Simulation summary

Crystal	Case	Functional	Remark	EB(Cu 2p3/2) (EF = 0, calibrated to one experimental line) [eV]	Copper 2p3/2 core-electron binding energy shift (ΔCEBE) from the same level in the substrate [eV]	ΔBE_initial(Cu 2p3/2) vs. substrate peak [eV]	Final-state component of the Cu 2p3/2 CLS (referenced to the substrate line) [eV]
uncovered (111) face of copper	surface Cu atom (bonded to 9 Cu, and to N of the adsorbate; 0.1 Å above the adsorbate-free surface's top heavy atom; one of 2 alike) beside intact adsorbed tBuNHNH2, coverage 1.14 per nm²	r²SCAN ΔSCF on r²SCAN+rVV10 geometries	its lab check passed, but had no case like this	932.52	-0.28	-0.31	0.03